Compound	Case	Theory	Remark	Result
N* on Ir(111) with 5.8 pre-adsorbed N* per nm²	1.03 nm² of surface per periodic cell	r2SCAN+rVV10//rev-vdW-DF2	the same calculation in rev-vdW-DF2 missed its lab check on clean surfaces	E_f (vs. NH3(g), H2(g)) 1.50 eV; ΔΔE_ads vs. clean surface (positive = weaker binding) 0.98 eV
H* on Al/Rh-terminated RhAl(110) with 8.9 CH3* per nm²	1.01 nm² of surface per periodic cell	RPBE//rev-vdW-DF2	the same calculation in rev-vdW-DF2 missed its lab check on clean surfaces	formation energy w.r.t. H2 gas 0.03 eV; ΔΔE_ads vs. clean surface (positive = weaker binding) 0.39 eV
an As vacancy near the interface of pseudomorphic Al0.25Ga0.75As on GaAs(001)	7.8 Å into the Al0.25Ga0.75As from interface 2, at a site bonded to 1 Al + 3 Ga, Fermi level at the VBM of GaAs, against grey As	HISS	one site in one model; not checked against measurements	E_f (q = +3) 3.30 eV; E_f (q = +2) 3.50 eV; E_f (q = +1) 3.48 eV; E_f (q = 0) 4.42 eV; E_f (q = -1) 5.35 eV
O interstitial near the HfO2–Si(001) interface	0.9 Å into the amorphous HfO2 from interface 2, the lower (001) face of Si against HfO2, bonded to 1 Hf + 1 Si at charge 0, bonded to 1 Hf + 1 Si at charge -2, Fermi level at the VBM of Si, against O2 molecules	HISS	one site in one model; not checked against measurements	E_f (q = -2) 0.17 eV
CHCHCCC adsorbed on the Al/Cu-terminated (001) surface of η2-CuAl, indexed with b < c < a	-	r2SCAN+rVV10//rev-vdW-DF2	the same calculation in rev-vdW-DF2 missed its lab check	E_f (vs. CH4(g), H2(g)) 8.48 eV
fluorine incorporated in place of oxygen in an amorphous oxide of In, Ga and Zn in the atomic ratio 1:2:1	O site originally coordinated by Ga (1.84 Å), Zn (1.92 Å) and In (2.10 Å), E_F at the CBM, referenced to ½F2 and ½O2	HSE06 (relaxed in HSE06)	a learned potential made the glass; not checked against measurements; one site in one model; includes a lasting rearrangement of the glass	E_f (q = +1) -0.80 eV
Ni(CH3C(O)CHC(CH2)O) adsorbed on Al-terminated NiAl(100)	-	rev-vdW-DF2	this method missed its lab check	formation energy referenced to solid Ni and gas-phase CH4, H2O and H2 1.57 eV
CHCHCHCHCCC on O-precovered Mo(110) (10.7 O/nm²)	1.12 nm² of surface per periodic cell	r2SCAN+rVV10//rev-vdW-DF2	the same calculation in rev-vdW-DF2 missed its lab check on clean surfaces; the layer rearranges into a higher form than its reference, and a lower one may exist; the layer has a lower arrangement that the search missed	E_f (vs. CH4(g), H2(g)) 9.59 eV; ΔΔE_ads vs. clean surface (positive = weaker binding) 3.23 eV
carbon at an interstitial site near the interface of nitrided SiO2 with the polar basal faces of 4H-SiC	0.6 Å into the amorphous SiO2 from interface 2, the C face, (000-1), of 4H-SiC against nitrided SiO2, bonded to 1 C + 3 Si at charge +2, bonded to 1 C + 2 Si at charge -4, Fermi level at the VBM of 4H-SiC, against graphite	r²SCAN	one site in one model; includes a wider rearrangement of the stack; not checked against measurements	E_f (q = 0) 2.17 eV
Ga vacancy near the interface of SiO2 on polar Al0.25Ga0.75N	5.8 Å into the Al0.25Ga0.75N from interface 1, the metal face, (0001), of Al0.25Ga0.75N against SiO2, at a site bonded to 4 N, Fermi level at the VBM of Al0.25Ga0.75N, against α-Ga	HISS	one site in one model; the defect moves or rebonds away from this site; an unsure charge correction; a hybrid's energy for a metal is a doubtful reference; not checked against measurements	E_f (q = +3) 4.30 eV
adsorbed SiH3SiH2 on Rh(211) bearing 1.7 preadsorbed 1,1,1,5,5,5-hexafluoroacetylacetonate (hfac) groups per nm²	1.78 nm² cell, hfac: hexafluoroacetylacetonate	RPBE//rev-vdW-DF2	the same calculation in rev-vdW-DF2 missed its lab check on clean surfaces; the layer rearranges into a higher form than its reference, and a lower one may exist; an adsorbate has partly split; an adsorbed state may be short-lived; the layer has a lower arrangement that the search missed; the search may have missed a lower arrangement of the layer	E_f (vs. SiH4(g), H2(g)) -1.31 eV
SiH2CH3 adsorbed on Ru/Si-terminated CsCl-type RuSi(110) precovered with 8.2 CH3 per nm²	0.97 nm² of surface per periodic cell	rev-vdW-DF2	this method missed its lab check on clean surfaces; the surface itself rearranges; the layer rearranges into a higher form than its reference, and a lower one may exist	E_f [CH4(g)/SiH4(g)/H2(g) reference] -0.20 eV; ΔΔE_ads vs. clean surface (positive = weaker binding) 0.96 eV
tmm adsorbed on Al-terminated Ni2Al3(10-11)	tmm: trimethylenemethane	optB88-vdW//rev-vdW-DF2	the same calculation in rev-vdW-DF2 missed its lab check	E_f (vs. CH4(g), H2(g)) 1.93 eV
adsorbed SiH3 on NiSi(111) (mixed Ni/Si termination, Ni precoverage 7.8 nm⁻²)	1.16 nm² of surface per periodic cell	optB88-vdW//rev-vdW-DF2	the same calculation in rev-vdW-DF2 missed its lab check on clean surfaces; an adsorbed state may be short-lived	E_f (vs. SiH4(g), H2(g)) -1.54 eV; ΔΔE_ads vs. clean surface (positive = weaker binding) -0.66 eV
cyclo[CCCHCHCH] adsorbed on Si-terminated PtSi(011) (axes b < a < c) precovered with 12.7 Pt per nm²	1.58 nm² cell	r2SCAN+rVV10//rev-vdW-DF2	the same calculation in rev-vdW-DF2 missed its lab check on clean surfaces; the surface itself rearranges; the layer rearranges into a lower form than its reference; the layer is metastable	E_f (vs. CH4(g), H2(g)) 7.04 eV; ΔΔE_ads vs. clean surface (positive = weaker binding) 0.39 eV
an As vacancy near the interface of pseudomorphic In0.5Ga0.5As on InP(001)	6.6 Å into the In0.5Ga0.5As from interface 1, at a site bonded to 2 Ga + 2 In, Fermi level at the VBM of In0.5Ga0.5As, against grey As	r²SCAN	one site in one model; the defect moves or rebonds away from this site; not converged with the cell's size; not checked against measurements	E_f (q = -3) 4.89 eV